DFT results

zinc-blende CdTe (F-43m), F on Te's site next to a vacancy of Cd, charge +1, Cs symmetry by HSE06 at r2SCAN's lattice (remark: the structure may be metastable in r2SCAN) -> mean distance from F to 2 Cd neighbours (for the defect's F, 64-site cell, one k-point) 2.196 Å